Simulation summary

* CdK2Rb2Sb2 (R-3m): PBEsol bulk modulus K 12 GPa
* ordered ZrS1.5Te0.5 (P3m1): rVV10 bulk modulus K 35 GPa
* Hg5SeTe4 (I-4m2): Stillinger-Weber (force field) bulk modulus K 44 GPa
* Cu2ScLa (P4/mmm): PBEsol bulk modulus K 75 GPa
* AlZnMg4 (I422): HSE06 bulk modulus K 46 GPa
* HgBa2O2Br2 (C2/m): SevenNet-l3i5+D3(BJ) (machine-learned potential) bulk modulus K 38 GPa
* Mo5W2Nb (I4/mmm): PET-OMAD-S (machine-learned potential) bulk modulus K 256 GPa
* Pb2BaTe3 (P-3m1): PET-OMAD-S (machine-learned potential) bulk modulus K 37 GPa
* Sr3SeTe2 (P-3m1): PBEsol bulk modulus K 39 GPa
* ordered Ba0.5Ca0.5MgIn (P-3m1): PBEsol bulk modulus K 32 GPa
* BaLuTe2 (P4/mmm): MACE-MPA-0 (machine-learned potential) bulk modulus K 40 GPa
* Al2CuRu (Fm-3m): HSE06 bulk modulus K 173 GPa